Simulation summary

DFT (PBEsol) gives GaAl2N3 (Cm) (+0.75% biaxial strain in the (010) plane) an average volume per atom of 10.9 A^3/atom. DFT (PBEsol) gives lead mercury sulfide (PbHgS2) (R-3m) (at 1 GPa) a calculated band gap of 0.00 eV. HSE06@PBE predicts that a sheet of Bi3SbTe6 (+1% uniaxial strain along a shortest lattice vector) has an ionization potential (IP) of 5.55 eV. GW (G0W0@LDA) predicts that Br2ClLiNa2 (P3m1) (-2% isotropic strain within the (0001) plane) has a calculated lowest direct band-gap energy E_dir of 6.558 eV. DFT (PBE) predicts that Tc2FeAs (I-4) has a lattice parameter along the a axis of 9.572 angstrom and a cell length c of 4.883 angstrom. PET-OMat-S (machine-learned potential) predicts that CaCdClP (Pmm2) has a bulk modulus B of 39 GPa. DFT (PBE) predicts that IK2MnP (Ima2) (+2% isotropic strain within the (100) plane) (remark: not the ground state) has a magnetization M of 1.00 μ_B/atom. DFT (PBE) predicts that ordered W0.5Mo0.5O3 (Pmm2) (+1.5% (010) biaxial strain, out-of-plane dimension fixed) has an energy relative to the unstrained structure of 5.809 meV atom⁻¹ and an average in-plane stress (tensile positive) of 4.508 GPa.